First-principles data

PBEsol predicts that rhombohedral W2TaTiC4 in R-3m has a magnetic moment per atom of 0.00 μ_B/atom. r²SCAN predicts that monoclinic Zr4HfN6 in C2/m has a magnetic moment per atom of 0.00 μ_B/atom. r2SCAN+rVV10 predicts that orthorhombic TaCuCs2Se4 in Pmmn has a magnetic moment per atom of 0.00 μ_B/atom. r²SCAN predicts that Ca2TiO4 in Pbca has a magnetic moment per atom of 0.00 μ_B/atom. r2SCAN+U gives rhombohedral lead nickel vanadate in R-3 a magnetic moment per atom of 0.00 μ_B/atom. r²SCAN predicts that tetragonal NH4MgF3 in I4/mcm has a magnetic moment per atom of 0.00 μ_B/atom. r²SCAN predicts that orthorhombic Ga2Zn3IrNi6 in Pmmm has a magnetic moment per atom of 0.00 μ_B/atom. r²SCAN gives tetragonal Hf2ScBaN4 in P4/nmm a magnetic moment per atom of 0.00 μ_B/atom.